Task: estimate the DFT (LDA) result for Na2CdSnTe4 [I-4].
Answer: hole effective mass mh* harmonically averaged over directions 0.360 m_0

Q: What does TASK give for PNSe [I2_12_12_1, No. 24]?
A: The hole effective mass mh* harmonically averaged over directions is 0.950 m_0.

Task: estimate the DFT-PBEsol result for MgHgO2 [R-3m, No. 166].
Answer: hole effective mass mh* harmonically averaged over directions 1.297 m_0, Voigt–Reuss–Hill shear modulus 29.39 GPa, VRH-averaged elastic modulus E 80.54 GPa, C11 144.0 GPa and C12 48.34 GPa

Q: What does DFT (LDA) give for Ba2ZnO2Cl2 [C2/m, No. 12] (remark: doubtful)?
A: The hole effective mass mh* harmonically averaged over directions is 2.096 m_0.

Q: What does DFT (LDA) give for Nb2Fe3Sn2 [R3m, No. 160]?
A: The hole effective mass mh* harmonically averaged over directions is 1.107 m_0.

Task: estimate the optB88-vdW result for Cu2CdTiS2Se2 [C2, No. 5] (remark: doubtful).
Answer: hole effective mass mh* harmonically averaged over directions 0.837 m_0

Task: estimate the DFT-PBEsol result for K2AgCuTe2 [P-6m2, No. 187].
Answer: hole effective mass mh* harmonically averaged over directions 0.131 m_0, Voigt–Reuss–Hill shear modulus 17.47 GPa, VRH-averaged elastic modulus E 43.85 GPa, C11 84.64 GPa and C12 37.98 GPa

Q: What does r2SCAN+D3(BJ) give for BaGe2O5 [P-1] (remark: doubtful)?
A: The hole effective mass mh* harmonically averaged over directions is 2.571 m_0.

Q: What does SG4 give for Ga3BP4 [Amm2, No. 38]?
A: The hole effective mass mh* harmonically averaged over directions is 0.233 m_0, the Voigt–Reuss–Hill shear modulus is 62.26 GPa, the VRH-averaged elastic modulus E is 154.2 GPa, the Poisson's ratio (Voigt–Reuss–Hill average) is 0.238 and the empirical Vickers hardness estimate is 9.401 GPa.

Q: What does DFT-PBEsol give for NaScSTe [Cc] (remark: doubtful: it relaxed to a cell whose proportions differ from the given one's by over 8%)?
A: The hole effective mass mh* harmonically averaged over directions is 0.550 m_0, the Voigt–Reuss–Hill shear modulus is 18.92 GPa, the VRH-averaged elastic modulus E is 46.97 GPa, the Poisson's ratio (Voigt–Reuss–Hill average) is 0.241 and the polycrystalline longitudinal elastic wave velocity vl is 3.822 km s⁻¹.

Q: What does vdW-DF give for Ba2HfZrSi2O10 [P-1, No. 2] (remark: doubtful)?
A: The hole effective mass mh* harmonically averaged over directions is 2.342 m_0.

Task: estimate the GLLB-SC result for CdZn2STe2 [I-4m2, No. 119].
Answer: hole effective mass mh* harmonically averaged over directions 0.239 m_0